Calculated properties

polar Pca2₁ Hf$_{0.25}$Zr$_{0.75}$O$_{2}$ containing Sc on 12.5% of cation sites together with compensating O-site vacancies on 3.12% of O sites, unstressed, one Zr$_{21}$Hf$_{7}$Sc$_{4}$O$_{62}$ special quasi-random structure, single-domain, long axis labelled 1, positive 3 along the polarization relative to the fluorite parent phase | r2SCAN+rVV10 (remark: not checked against measurements; functionals disagree widely) | piezoelectric constant e33 -0.13 C/m²
Hf$_{0.5}$Zr$_{0.5}$O$_{2}$:(La,Cl) in the polar Pca2₁ phase, 6.25% cation-site La and 3.12% anion-site Cl, unstressed, one Hf$_{15}$Zr$_{15}$La$_{2}$O$_{62}$Cl$_{2}$ special quasi-random structure, single-domain, long axis labelled 1, positive 3 along the polarization relative to the fluorite parent phase | DFT-HSE06 (remark: not checked against measurements) | piezoelectric constant e33 -1.42 C/m² | piezoelectric constant e31 -2.08 C/m² | piezoelectric constant e32 -1.93 C/m² | piezoelectric constant e15 -0.34 C/m² | piezoelectric constant e24 0.59 C/m²